Simulation summary

HISS run on Mg2PtAl (P63/mmc) finished: bulk modulus = 98 GPa
MACE-MPA-0 (machine-learned potential) run on CrMo₃C₂N₂ (P3m1) finished: bulk modulus = 399 GPa
hybrid DFT (HSE06) run on Hf₆SnSi (Pm3̄), cell parameters taken from Hf₆WSi finished: bulk modulus = 128 GPa
DFT (r2SCAN) run on TiIrCoAl (F4̄3m) finished: bulk modulus = 208 GPa
PET-OMAD-S (machine-learned potential) run on BeZn₅S₅Se (P3m1) finished: bulk modulus = 76 GPa
SevenNet-l3i5 (machine-learned potential) run on AuAsSe₄ (C2/c) (remark: doubtful: it relaxed to a cell whose proportions differ from the given one's by over 8%) finished: bulk modulus = 11 GPa
MACE-MPA-0 (machine-learned potential) run on AlTa₃C₄ (C2/m) finished: bulk modulus = 325 GPa
PET-OMat-S (machine-learned potential) run on AlGaSSe₂ (P1) finished: bulk modulus = 27 GPa
DFT-PBEsol run on BaRu2BiP (I4mm) finished: bulk modulus = 71 GPa
DFT (r2SCAN) run on CsGeO₆I (P312) finished: bulk modulus = 63 GPa
PET-OMat-S (machine-learned potential) run on Na2SnI4 (Cmmm) finished: bulk modulus = 11 GPa
PET-OMat-S (machine-learned potential) run on CrCu₃ (Pm3̄m) (remark: not the ground state) finished: bulk modulus = 107 GPa
PET-OMat-S (machine-learned potential) run on La₃Hg₃Sb₄ (I4̄3d) finished: bulk modulus = 56 GPa
SevenNet-l3i5 (machine-learned potential) run on Ni₂AuIn₄ (R3̄m) finished: bulk modulus = 78 GPa
DFT (r2SCAN) run on TaZn₃ (P6̄m2) finished: bulk modulus = 119 GPa
DFT-PBEsol run on RbPbBi (P6₃mc), cell parameters taken from RbSnBi finished: bulk modulus = 22 GPa
CHGNet 0.3.0+D3(BJ) (machine-learned potential) run on Sr3Al3Si2VO14 (P321) finished: bulk modulus = 98 GPa
DFT (r2SCAN) run on Sc8Si (I4/mmm) finished: bulk modulus = 62 GPa
PET-MAD-S 1.6 (machine-learned potential) run on BaSr₃Pd (I4mm) finished: bulk modulus = 14 GPa
DFT-PBEsol run on HfSn2O6 (P-31m) finished: bulk modulus = 200 GPa
PET-OMAD-S (machine-learned potential) run on MgZnIn (C2/m) finished: bulk modulus = 50 GPa
DFT (r2SCAN) run on Ta₃TiC₂Pb₂ (P3m1), cell parameters taken from Ta₃TiC₂Ge₂ finished: bulk modulus = 305 GPa
optB86b-vdW run on carbon disulfide (P4₂/mnm) finished: bulk modulus = 6 GPa
GFN1-xTB (tight binding) run on Ge3Sn8C (P3m1) (remark: doubtful: it relaxed to a cell whose proportions differ from the given one's by over 8%) finished: bulk modulus = 71 GPa